First-principles data

| Compound | Space group | System | Method | Remark | Result |
|---|---|---|---|---|---|
| Sr4Sb2N | - | (100)-oriented film, around 10 Å in thickness, indices relative to the ordered structure's axes, outermost Sb exchanged for Bi | BEEF-vdW | - | work function 3.8 eV |
| BaO4 | C2/c, No. 15 | - | SevenNet-0 (machine-learned potential) | doubtful: it relaxed to a cell whose proportions differ from the given one's by over 8% | bulk modulus K 42 GPa |
| OsLaRa2O6 | Fm-3m, No. 225 | - | PBEsol+SOC | not the ground state | net magnetization 0.2 Bohr magnetons per atom |
| ordered LaNiGe0.5Si0.5 | P-6m2, No. 187 | neutral V_Ge defect, 24-atom simulation cell | DFT-r2SCAN | - | mean density of states in a window of roughly ±0.4 eV centred on EF 0.855 states/eV per atom |